Calculated properties

gaseous C2H6, name: ethane by binary-encounter-Bethe (BEB) theory on G0W0 levels//ωB97X-D3(BJ) (remark: not checked against measurements) → electron-impact ionization rate coefficient (Maxwellian electrons, kT = 2 eV) 6.2e-17 m³/s, electron-impact ionization rate coefficient (Maxwellian electrons, kT = 3 eV) 7.5e-16 m³/s, electron-impact ionization rate coefficient (Maxwellian electrons, kT = 5 eV) 6.5e-15 m³/s, electron-impact ionization rate coefficient (Maxwellian electrons, kT = 10 eV) 4e-14 m³/s
gaseous RuO3F, name: fluorotrioxoruthenium by binary-encounter-Bethe (BEB) theory on G0W0 levels//ωB97X-D3(BJ) (remark: not checked against measurements) → electron-impact ionization rate coefficient (Maxwellian electrons, kT = 2 eV) 7e-17 m³/s, electron-impact ionization rate coefficient (Maxwellian electrons, kT = 3 eV) 8.4e-16 m³/s, electron-impact ionization rate coefficient (Maxwellian electrons, kT = 5 eV) 7.5e-15 m³/s, electron-impact ionization rate coefficient (Maxwellian electrons, kT = 10 eV) 5e-14 m³/s
gaseous ZrCl3(NHMe), name: trichloro(methylamido)zirconium by binary-encounter-Bethe (BEB) theory on G0W0 levels//ωB97X-D3(BJ) (remark: not checked against measurements) → electron-impact ionization rate coefficient (Maxwellian electrons, kT = 2 eV) 3.9e-16 m³/s, electron-impact ionization rate coefficient (Maxwellian electrons, kT = 3 eV) 3.7e-15 m³/s, electron-impact ionization rate coefficient (Maxwellian electrons, kT = 5 eV) 2.6e-14 m³/s, electron-impact ionization rate coefficient (Maxwellian electrons, kT = 10 eV) 1.4e-13 m³/s
gaseous InCl3(OH2), name: aquatrichloroindium by binary-encounter-Bethe (BEB) theory on G0W0 levels//ωB97X-D3(BJ) (remark: not checked against measurements) → electron-impact ionization rate coefficient (Maxwellian electrons, kT = 2 eV) 3.1e-16 m³/s, electron-impact ionization rate coefficient (Maxwellian electrons, kT = 3 eV) 3e-15 m³/s, electron-impact ionization rate coefficient (Maxwellian electrons, kT = 5 eV) 2.1e-14 m³/s, electron-impact ionization rate coefficient (Maxwellian electrons, kT = 10 eV) 1.1e-13 m³/s
gaseous Mo(SiMe3)F5, name: pentafluoro(trimethylsilyl)molybdenum by binary-encounter-Bethe (BEB) theory on G0W0 levels//ωB97X-D3(BJ) (remark: not checked against measurements) → electron-impact ionization rate coefficient (Maxwellian electrons, kT = 2 eV) 2.3e-16 m³/s, electron-impact ionization rate coefficient (Maxwellian electrons, kT = 3 eV) 2.4e-15 m³/s, electron-impact ionization rate coefficient (Maxwellian electrons, kT = 5 eV) 2e-14 m³/s, electron-impact ionization rate coefficient (Maxwellian electrons, kT = 10 eV) 1.2e-13 m³/s
gaseous Sn(OMe)3, name: trimethoxotin by binary-encounter-Bethe (BEB) theory on G0W0 levels//ωB97X-D3(BJ) (remark: not checked against measurements) → electron-impact ionization rate coefficient (Maxwellian electrons, kT = 2 eV) 4.4e-16 m³/s, electron-impact ionization rate coefficient (Maxwellian electrons, kT = 3 eV) 3.6e-15 m³/s, electron-impact ionization rate coefficient (Maxwellian electrons, kT = 5 eV) 2.4e-14 m³/s, electron-impact ionization rate coefficient (Maxwellian electrons, kT = 10 eV) 1.2e-13 m³/s
gaseous SiH2ClBr, name: bromochlorosilane by binary-encounter-Bethe (BEB) theory on G0W0 levels//ωB97X-D3(BJ) (remark: not checked against measurements) → electron-impact ionization rate coefficient (Maxwellian electrons, kT = 2 eV) 2.3e-16 m³/s, electron-impact ionization rate coefficient (Maxwellian electrons, kT = 3 eV) 2.2e-15 m³/s, electron-impact ionization rate coefficient (Maxwellian electrons, kT = 5 eV) 1.6e-14 m³/s, electron-impact ionization rate coefficient (Maxwellian electrons, kT = 10 eV) 8.4e-14 m³/s
gaseous GaMe2(iPr), name: isopropyldimethylgallium by binary-encounter-Bethe (BEB) theory on G0W0 levels//ωB97X-D3(BJ) (remark: not checked against measurements) → electron-impact ionization rate coefficient (Maxwellian electrons, kT = 2 eV) 4.9e-16 m³/s, electron-impact ionization rate coefficient (Maxwellian electrons, kT = 3 eV) 3.9e-15 m³/s, electron-impact ionization rate coefficient (Maxwellian electrons, kT = 5 eV) 2.6e-14 m³/s, electron-impact ionization rate coefficient (Maxwellian electrons, kT = 10 eV) 1.3e-13 m³/s
gaseous WBr4, name: tungsten tetrabromide by binary-encounter-Bethe (BEB) theory on G0W0 levels//ωB97X-D3(BJ) (remark: not checked against measurements) → electron-impact ionization rate coefficient (Maxwellian electrons, kT = 2 eV) 8.8e-16 m³/s, electron-impact ionization rate coefficient (Maxwellian electrons, kT = 3 eV) 6.6e-15 m³/s, electron-impact ionization rate coefficient (Maxwellian electrons, kT = 5 eV) 3.9e-14 m³/s, electron-impact ionization rate coefficient (Maxwellian electrons, kT = 10 eV) 1.8e-13 m³/s
gaseous c-C4HF7, name: heptafluorocyclobutane by binary-encounter-Bethe (BEB) theory on G0W0 levels//ωB97X-D3(BJ) (remark: not checked against measurements) → electron-impact ionization rate coefficient (Maxwellian electrons, kT = 2 eV) 3.9e-17 m³/s, electron-impact ionization rate coefficient (Maxwellian electrons, kT = 3 eV) 5.9e-16 m³/s, electron-impact ionization rate coefficient (Maxwellian electrons, kT = 5 eV) 6.7e-15 m³/s, electron-impact ionization rate coefficient (Maxwellian electrons, kT = 10 eV) 5.5e-14 m³/s
gaseous TaCl(OH), name: chloro(hydroxo)tantalum by binary-encounter-Bethe (BEB) theory on G0W0 levels//ωB97X-D3(BJ) (remark: not checked against measurements; a ground state's spin is unsure) → electron-impact ionization rate coefficient (Maxwellian electrons, kT = 2 eV) 9.3e-16 m³/s, electron-impact ionization rate coefficient (Maxwellian electrons, kT = 3 eV) 5.1e-15 m³/s, electron-impact ionization rate coefficient (Maxwellian electrons, kT = 5 eV) 2.4e-14 m³/s, electron-impact ionization rate coefficient (Maxwellian electrons, kT = 10 eV) 1e-13 m³/s
gaseous Hf(EtCp)(NMe2), name: (dimethylamido)(ethylcyclopentadienyl)hafnium by binary-encounter-Bethe (BEB) theory on G0W0 levels//ωB97X-D3(BJ) (remark: not checked against measurements; spin-contaminated) → electron-impact ionization rate coefficient (Maxwellian electrons, kT = 2 eV) 4e-15 m³/s, electron-impact ionization rate coefficient (Maxwellian electrons, kT = 3 eV) 1.7e-14 m³/s, electron-impact ionization rate coefficient (Maxwellian electrons, kT = 5 eV) 7.2e-14 m³/s, electron-impact ionization rate coefficient (Maxwellian electrons, kT = 10 eV) 2.8e-13 m³/s
gaseous TiCl2(NH2), name: amidodichlorotitanium by binary-encounter-Bethe (BEB) theory on Hartree-Fock orbitals with an ωB97M-V threshold (remark: not checked against measurements) → electron-impact ionization rate coefficient (Maxwellian electrons, kT = 2 eV) 2.4e-16 m³/s
gaseous SiClBr, name: bromochlorosilylene by binary-encounter-Bethe (BEB) theory on G0W0 levels//ωB97X-D3(BJ) (remark: not checked against measurements) → electron-impact ionization rate coefficient (Maxwellian electrons, kT = 2 eV) 3.6e-16 m³/s, electron-impact ionization rate coefficient (Maxwellian electrons, kT = 3 eV) 2.9e-15 m³/s, electron-impact ionization rate coefficient (Maxwellian electrons, kT = 5 eV) 1.9e-14 m³/s, electron-impact ionization rate coefficient (Maxwellian electrons, kT = 10 eV) 9e-14 m³/s
gaseous InMe2(vinyl), name: dimethyl(vinyl)indium by binary-encounter-Bethe (BEB) theory on G0W0 levels//ωB97X-D3(BJ) (remark: not checked against measurements) → electron-impact ionization rate coefficient (Maxwellian electrons, kT = 2 eV) 5.5e-16 m³/s, electron-impact ionization rate coefficient (Maxwellian electrons, kT = 3 eV) 4.1e-15 m³/s, electron-impact ionization rate coefficient (Maxwellian electrons, kT = 5 eV) 2.5e-14 m³/s, electron-impact ionization rate coefficient (Maxwellian electrons, kT = 10 eV) 1.2e-13 m³/s
gaseous SiH3(CH2Ph), name: (benzyl)silane by binary-encounter-Bethe (BEB) theory on G0W0 levels//ωB97X-D3(BJ) (remark: not checked against measurements) → electron-impact ionization rate coefficient (Maxwellian electrons, kT = 2 eV) 6.8e-16 m³/s, electron-impact ionization rate coefficient (Maxwellian electrons, kT = 3 eV) 5.1e-15 m³/s, electron-impact ionization rate coefficient (Maxwellian electrons, kT = 5 eV) 3.1e-14 m³/s, electron-impact ionization rate coefficient (Maxwellian electrons, kT = 10 eV) 1.6e-13 m³/s